Simulation summary

Task: estimate the DFT (r2SCAN) result for tetragonal ZnBeO2 (P4_12_12, #92).
Answer: theoretical density 4.73 g/cm^3, energy above the convex hull of competing phases 56 meV/atom and cohesive energy per atom 4.96 eV per atom

Q: What does r²SCAN+rVV10 give for HfSnN2 (R3m)?
A: The theoretical density is 8.75 g/cm^3, the energy above the convex hull of competing phases is 300 meV/atom and the cohesive energy per atom is 5.78 eV per atom.

Task: estimate the DFT (r2SCAN) result for Sc7GeN7 (P4/mmm).
Answer: theoretical density 4.44 g/cm^3, cohesive energy per atom 6.29 eV per atom and N(EF) 0.076 per eV per atom

Q: What does DFT (r2SCAN) give for ZrMnNi4 (F-43m)?
A: The theoretical density is 8.24 g/cm^3, the energy above the convex hull of competing phases is -6 meV/atom, the cohesive energy per atom is 4.97 eV per atom and the N(EF) is 0.62 per eV per atom.